Computed values

crystal, system, theory, remark, isotropic hyperfine coupling constant of ¹⁷⁷Hf [MHz], ¹⁷⁷Hf anisotropic hyperfine parameter b (A∥ = a + 2b) [MHz]
baddeleyite-type HfO2, "N_O-Ta_Hf complex, charge -1, spin 1/2, on the O site with 4 Hf at a mean 2.20 Å, about C1 symmetry, nucleus: Hf with 7 O at 2.05 to 2.24 Å, 3.44 Å from the atom with the most spin", DD-PBE0 on HSE06 geometries, hardly checked against measurements for such a metal; the isotropic part lacks core polarization, 19.7, -0.40